compound & space group & theory & result \\
\hline
Ba5Sb & C2/m & r²SCAN & Ba–Sb nearest-neighbor distance 3.52 angstrom; nearest-neighbour spacing d(Ba–Ba) 3.92 angstrom \\
NiSn4 & Fddd & r²SCAN & Ni–Sn nearest-neighbor distance 2.61 angstrom \\
ordered Rb0.5K1.5InBr3 & C2/m & r2SCAN+rVV10 & K–Br nearest-neighbor distance 3.23 angstrom; In–Br nearest-neighbor distance 3.29 angstrom; Rb–Br nearest-neighbor distance 3.37 angstrom \\
YPd3Ge2 & C2/m & r²SCAN & Pd–Ge nearest-neighbor distance 2.41 angstrom; Y–Pd nearest-neighbor distance 3.06 angstrom; Y–Ge nearest-neighbor distance 3.07 angstrom \\
BiReO4(OH)2 & P1 & r²SCAN & O–H nearest-neighbor distance 0.97 angstrom; Re–O nearest-neighbor distance 1.73 angstrom; Bi–O nearest-neighbor distance 2.14 angstrom \\
LaWN3 & Ama2 & r²SCAN & W–N nearest-neighbor distance 1.81 angstrom; La–N nearest-neighbor distance 2.45 angstrom \\
BiCuTeO6 & P2/c & r²SCAN & Cu–O nearest-neighbor distance 1.86 angstrom; Te–O nearest-neighbor distance 1.89 angstrom; Bi–O nearest-neighbor distance 2.06 angstrom \\
KEu2Br6 & P-31m & r2SCAN+rVV10 & Eu–Br nearest-neighbor distance 2.92 angstrom; K–Br nearest-neighbor distance 3.25 angstrom \\
ordered NiSb0.5As1.5 & Pm & r²SCAN & Ni–As nearest-neighbor distance 2.32 angstrom; Ni–Sb nearest-neighbor distance 2.48 angstrom \\
Ti9Fe2Ru18B8 & P4/mbm & r²SCAN & Ru–B nearest-neighbor distance 2.15 angstrom; Fe–B nearest-neighbor distance 2.51 angstrom; Ti–Ru nearest-neighbor distance 2.54 angstrom; Ti–B nearest-neighbor distance 2.63 angstrom \\
SrSi6N8 & Imm2 & r²SCAN & Si–N nearest-neighbor distance 1.67 angstrom; Sr–N nearest-neighbor distance 2.68 angstrom \\
MgO & R-3m & r²SCAN & Mg–O nearest-neighbor distance 2.10 angstrom \\
RaLaCl4 & C2/c & r2SCAN+rVV10 & La–Cl nearest-neighbor distance 2.99 angstrom; Ra–Cl nearest-neighbor distance 3.21 angstrom \\
Y5Fe & C2/m & r²SCAN & Y–Fe nearest-neighbor distance 2.88 angstrom; nearest-neighbour spacing d(Y–Y) 3.40 angstrom \\
BeH2Br2 & C2/c & r2SCAN+rVV10 & nearest-neighbour spacing d(H–H) 0.74 angstrom; Be–Br nearest-neighbor distance 2.21 angstrom \\
Rb2NaCmBr6 & Fm-3m & r2SCAN+rVV10 & Na–Br nearest-neighbor distance 2.81 angstrom; shortest Cm–Br bond length 2.82 angstrom; Rb–Br nearest-neighbor distance 3.98 angstrom \\
In7Sn & Fm-3m & r²SCAN & nearest-neighbour spacing d(In–In) 3.34 angstrom; In–Sn nearest-neighbor distance 3.34 angstrom \\
Sr4Pb3SnTe8 & R-3m & r2SCAN+rVV10 & Sn–Te nearest-neighbor distance 3.24 angstrom; Pb–Te nearest-neighbor distance 3.27 angstrom; Sr–Te nearest-neighbor distance 3.31 angstrom \\
VF3 & P21/c & r2SCAN+U & V–F nearest-neighbor distance 1.90 angstrom \\
rocksalt-derived Mg2NbN3 & C2/m & r²SCAN & Nb–N nearest-neighbor distance 2.09 angstrom; Mg–N nearest-neighbor distance 2.16 angstrom \\
ZrCuZn11 & C2/m & r²SCAN & Cu–Zn nearest-neighbor distance 2.49 angstrom; nearest-neighbour spacing d(Zn–Zn) 2.51 angstrom; Zr–Zn nearest-neighbor distance 3.01 angstrom \\
CaB12Cl12 & C2/c & r2SCAN+rVV10 & nearest-neighbour spacing d(B–B) 1.76 angstrom; B–Cl nearest-neighbor distance 1.77 angstrom; Ca–Cl nearest-neighbor distance 2.84 angstrom \\
Sr2Cu4AlSi & P-3m1 & r²SCAN & Cu–Si nearest-neighbor distance 2.44 angstrom; Cu–Al nearest-neighbor distance 2.45 angstrom; Sr–Cu nearest-neighbor distance 3.00 angstrom \\
Cu2InGe & P21/m & r²SCAN & Cu–Ge nearest-neighbor distance 2.47 angstrom; Cu–In nearest-neighbor distance 2.72 angstrom \\
Pd6AuIn & C2/m & r²SCAN & Pd–Au nearest-neighbor distance 2.80 angstrom; nearest-neighbour spacing d(Pd–Pd) 2.80 angstrom; Pd–In nearest-neighbor distance 2.81 angstrom \\
SrPdPtIn2 & P4/nmm & r²SCAN & Pt–In nearest-neighbor distance 2.65 angstrom; Pd–In nearest-neighbor distance 2.67 angstrom; Sr–Pd nearest-neighbor distance 3.47 angstrom \\
PrH2Cl & R-3m & r2SCAN+rVV10 & Pr–H nearest-neighbor distance 2.28 angstrom; H–Cl nearest-neighbor distance 2.88 angstrom \\
Rb5ErHfMo6O24 & R-3c & r²SCAN & Mo–O nearest-neighbor distance 1.73 angstrom; Hf–O nearest-neighbor distance 2.07 angstrom; Er–O nearest-neighbor distance 2.22 angstrom; Rb–O nearest-neighbor distance 2.91 angstrom \\
Cr4GaC2As & P-6m2 & r²SCAN & Cr–C nearest-neighbor distance 2.02 angstrom; Cr–As nearest-neighbor distance 2.54 angstrom; Cr–Ga nearest-neighbor distance 2.71 angstrom \\
RbPO3 & Pnma & r²SCAN & P–O nearest-neighbor distance 1.49 angstrom; Rb–O nearest-neighbor distance 2.87 angstrom \\
Sc3Zr4TaN8 & R-3m & r²SCAN & Ta–N nearest-neighbor distance 2.22 angstrom; Sc–N nearest-neighbor distance 2.24 angstrom; Zr–N nearest-neighbor distance 2.26 angstrom \\
C4H6Cl2N2OV & P-1 & r2SCAN+rVV10 & C–H nearest-neighbor distance 1.09 angstrom; C–N nearest-neighbor distance 1.15 angstrom; V–O nearest-neighbor distance 1.58 angstrom; V–Cl nearest-neighbor distance 2.34 angstrom \\